| crystal | symmetry | functional | volume [A^3/atom] |
|---|---|---|---|
| NaSnAs | P6$_{3}$mc, hexagonal | DFT (r2SCAN) | 27 |
| CdB$_{21}$N$_{21}$ | P-6, hexagonal | r2SCAN+D4 | 12 |